DFT results

1. Sr2ZrSnO6 (#225): PBE volume 14.2 Å³/atom
2. InSc2GaO6 (#146): MACE-MPA-0 (machine-learned potential) shear modulus (Hill average) 72.60 GPa, Young's modulus (Hill average) 190.2 GPa, elastic constant C11 281.7 GPa, elastic constant C12 138.4 GPa, elastic constant C13 104.0 GPa, elastic constant C33 249.8 GPa
3. CaZn2Sb2, (10-11)-oriented film, ≈14 Å thick, Zn → Mg substitution at the outermost Zn sites: vdW-DF-cx theoretical smallest direct gap 0.559 eV
4. PdNiSi2 (Pmn21), neutral Si-on-Ni antisite, 32-atom cell, from the pure elements: PBEsol (remark: doubtful: it includes the strain energy of another functional's geometry) formation energy 2.27 eV